HSE06-D3(BJ)//r2SCAN+rVV10 gives the reaction Ru(acac)2(CO)2 → Ru(acac)2(CO)* + CO (Ru(acac)2(CO)2 = bis(acetylacetonato)dicarbonylruthenium) on amorphous SiO2 with 4.1 OH per nm² (1.45 nm² cell) (remark: not checked against measurements; one patch of a glass that a learned potential made; the slab has a lower form) a reaction energy from the separated reactants to the adsorbed products of -0.06 eV, a ΔEr for non-interacting reactants going to non-interacting products of 0.21 eV and an energy cost of desorbing the volatile by-product of 0.27 eV.